Simulation summary

cubic Cu [Fm-3m], adsorbed atomic S on the (111) surface, stepped (557) surface, unreconstructed, close-packed {100}-faceted steps, 12.4 Å terraces, S adsorbed every 7.6 Å along the step, coordinated to 2 Cu at its edge, 2 at its base and 1 in the terrace by RPBE on rescaled PBEsol geometries (remark: not checked against measurements) => relative energy ΔE with respect to the most favorable terrace site -0.32 eV